Calculated properties

| compound | system | method | remark | result |
|---|---|---|---|---|
| gaseous GeH3(NiPr2) | name: (diisopropylamino)germane | PBE0-D3(BJ)//ωB97X-D3(BJ) | not checked against measurements | vertical ionization energy 7.57 eV; adiabatic ionization energy 7.17 eV |
| clean Mo(110) | O atom (bonded to C and Si, and to Mo of the surface; one of 2 alike) of intact adsorbed Si(OEt)4, adsorption density 0.89 nm⁻² | r²SCAN ΔSCF on r²SCAN+rVV10 geometries | its lab check passed, but had no case like this; partly dissociated, with a bond stretched by over 18% | core-level O 1s binding energy (from the Fermi level, calibrated to one measured line) 531.99 eV |
| amorphous In-Ga mixed oxide with a molar In-to-Ga ratio of 1:1 | O atom (bonded to 3 In and 1 Ga; 2.67 Å from the defect) at an O vacancy holding one H (charge +1; as H on metal; the missing O was bonded to 3 In and 1 Ga; nearest metals Ga at 1.9 Å, In at 2.2 Å, In at 2.5 Å, In at 2.8 Å and In at 3.2 Å) | LAK on r²SCAN geometries | such values missed their lab check; a learned potential made the glass | quadrupole coupling C_Q of ¹⁷O -1.40 MHz |
| hydroxylated α-Al2O3(1-102), with 4.1 terminal OH and 4.1 bridging OH per nm² | etch step *Al + *OH + HBr(g) → *Al-Br + H2O(g) (HBr turning OH into H2O), A = 1.22 nm² per surface cell | RPBE//r²SCAN+rVV10 | not checked against measurements; a better way to the gas may need less; no saddle was found | overall barrier (largest rise from any state to a later one, desorption included) 0.88 eV |
| bare NiAl(110) | C atom (bonded to 3 H and C; one of 2 alike) of intact adsorbed acetone, coverage 1.08 per nm² | r²SCAN on r²SCAN+rVV10 geometries | - | Bader charge of C (ground state) 0.01 e; Bader charge of C (with the core hole, counting its charge) -1.11 e; adsorbate's gain of Bader electrons with the core hole (which overstates the charge transfer) 0.50 |
| oxygen atom at a regular site near the amorphous SiO2/amorphous InGaZnO4 interface | 3.3 Å into the amorphous InGaZnO4 from interface 1, total charge +1, reaction: O-H → H on another O, sought towards the channel's middle | r²SCAN + harmonic transition-state theory | one path at one site in one model; the products have a lower arrangement; only H's modes are counted; no tunnelling; not checked against measurements | kinetic isotope effect on the reverse rate, hydrogen over deuterium (at 125 °C) 3.8; kinetic isotope effect on the reverse rate, hydrogen over deuterium (at 400 °C) 2.4 |
| Co(CO)3(NO) on trimethylsilylated α-cristobalite SiO2(101) (2.4 OSiMe3 and 2.4 OH per nm²) | 0.61 intact molecules per nm² | r²SCAN+rVV10 | one of several forms of this termination | net Bader charge on the adsorbate -0.01 e; vacuum level shift on adsorption 0.03 eV |
| clean TiN(100) surface | reaction MoCl5 → MoCl4* + Cl* at a full inhibitor layer of HCOOH (bound by HCOOH → CHO2* + ½ H2; 5.6 per nm²), cell footprint 1.78 nm², gas pressure set to 10 Pa | transition-state theory on rev-vdW-DF2//r²SCAN+rVV10 | not checked against measurements; a product has no bond to the surface, and might desorb; each molecule is taken to wait as the bound ion; its electronic state is in doubt; no saddle was found; the adsorbed precursor is ionized, so this holds only at about one per cell; the product can fall back, so it assumes a further step that takes 1 s; the products lie above the transition state; with estimated vibrations | log10 of the net rate per site in s⁻¹, ignoring competing reactions (250 °C) -22.6; log10 of the net rate per site in s⁻¹, ignoring competing reactions (400 °C) -20.9; log10 of the net rate per site in s⁻¹, ignoring competing reactions (550 °C) -19.8 |